InGaZnO4 quenched into the amorphous state at 270 K ps⁻¹, O atom (bonded to 1 Ga and 3 Zn; 3.88 Å from the defect) at interstitial H (charge +1; as a hydroxyl; nearest metals Zn at 2.4 Å, In at 2.6 Å, Ga at 2.6 Å, In at 2.8 Å and In at 2.9 Å) | r2SCAN (remark: such values missed their lab check; a learned potential made the glass) | oxygen-17 quadrupolar coupling C_Q -3.17 MHz | electric-field-gradient (EFG) asymmetry η 0.72